[DFT (r2SCAN)] SrScZrN3 in C2/c, No. 15: magnetization M = 0.00 μB/atom
[DFT (r2SCAN)] Li3Co2As2Cl in I4/mmm, no spin: shear modulus G = 35.1 GPa, E = 86.3 GPa
[DFT (r2SCAN)] LiMn3 in Fm-3m, No. 225: E_form = 0.08 eV/atom
[DFT (r2SCAN)] Zn4SnGe4As6Te in F-43m, No. 216, (100) slab: surface formation energy = 0.74 J/m²
[r2SCAN+U] LiCaFeF6 in P-31c: volume per atom = 12.3 A^3/atom
[r2SCAN, by a search for non-collinear orders] Mn2Rh3O7(OH) in Cm, No. 8: total magnetization from a noncollinear calculation = 0.00 μB per formula unit
[DFT (r2SCAN)] A15 Nb: magnetization M = 0.00 μB/atom
[DFT (r2SCAN)] Mn5Al2Si3 in Pmmm, No. 47: E_form = -0.27 eV/atom
[DFT (r2SCAN)] Sr2Cu3Co2N3 in Cmcm: theoretical density = 6.00 g cm⁻³, formation energy with respect to competing phases = 221 meV atom⁻¹, E_coh = 4.06 eV/atom, Fermi-level density of states = 0.55 per eV per atom
[DFT (r2SCAN)] YFe2Co2Cu in Amm2, No. 38: theoretical density = 7.32 g cm⁻³, formation energy with respect to competing phases = 184 meV atom⁻¹, E_coh = 4.51 eV/atom, Fermi-level density of states = 0.62 per eV per atom
[PBEsol+DMFT at 600 K with a fixed double counting, paramagnetic] Ca2La4Ni3N6 in Immm, No. 71, double counting: fixed, bands: pbesol, kelvin: 600: band gap of the paramagnetic state from DMFT = 0.0 eV, m*/m_DFT from DMFT = 2.47, Sommerfeld parameter γ per f.u. in dynamical mean-field theory (DMFT) = 56.4 mJ/(mol K²), DMFT long-time local moment along one axis in the paramagnetic state, maximum over sites = 0.57 Bohr magnetons, largest instantaneous local magnetic moment along one axis from DMFT = 1.10 Bohr magnetons
[DFT (r2SCAN)] In2SnO5 in C2/c, No. 15, spin-restricted: E_form = -1.82 eV/atom
[DFT-PBEsol] NbMn4Al8 in I4/mmm, No. 139: E_form = -0.24 eV/atom
[G₀W₀@r2SCAN, before the exciton] RbSrNbO4 in P2_12_12_1, No. 19: computed E_g (G0W0, no excitonic correction) = 6.79 eV
[r2SCAN+U] ZnNiFeGaO5 in P3m1: maximum local moment m_max = 3.98 Bohr magnetons, saturation magnetisation μ_0M_s = 0.00 T, energy advantage of parallel spin alignment over the best alternative arrangement = -46 meV per magnetic atom
[r2SCAN+U] MgNiZrO4 in P4_122, No. 91: E_form = -2.80 eV/atom
[DFT (r2SCAN)] NaC2O2 in P21/c: E_form = -1.07 eV/atom
[DFT (r2SCAN)] BaInAlSi in P21/c: magnetization M = 0.00 μB/atom
[r2SCAN+U] BaTmCuFeO5 in P4mm, No. 99: theoretical density = 7.35 g cm⁻³, formation energy with respect to competing phases = -5 meV atom⁻¹
[DFT (r2SCAN)] Sc5MgSi in P2_1/m, No. 11: volume per atom = 23.1 A^3/atom
[DFT (r2SCAN)] CaFeIn3O4 in R-3m: computed band gap = 0.38 eV
[r2SCAN+rVV10] Cr2IrSe5 in C2/m, No. 12: theoretical density = 7.27 g cm⁻³, E_coh = 4.16 eV/atom, Fermi-level density of states = 0.231 per eV per atom
[DFT (r2SCAN)] SrCa2RuH8 in P-3m1, No. 164: E_form = -0.63 eV/atom
[r2SCAN+rVV10] CuTi2SbO6 in Pbca, No. 61: E_form = -2.42 eV/atom
[DFT (r2SCAN)] Ni2Be11 in I-43m, No. 217: E_form = -0.23 eV/atom
[r2SCAN+rVV10] TiWS4 in Cm, No. 8, spin-restricted: volume per atom = 18.8 A^3/atom
[DFT (r2SCAN)] ScAsS in Pnma, No. 62, (103) slab: surface formation energy = 0.72 J/m²
[DFT (r2SCAN)] MgTiNb2 in Pm (remark: the magnetic order is undecided): magnetization M = 0.04 μB/atom
[DFT (r2SCAN)] KLaNiN2 in Pnma, No. 62: theoretical density = 4.36 g cm⁻³, formation energy with respect to competing phases = 32 meV atom⁻¹, E_coh = 4.48 eV/atom
[DFT (r2SCAN)] KCN in R3m: volume per atom = 19.3 A^3/atom
[DFT (r2SCAN)] La2HfO5 in C2/c: formation energy with respect to competing phases = 30 meV atom⁻¹
[r2SCAN+U] Na2CaMn3Si6O18 in P1: volume per atom = 11.5 A^3/atom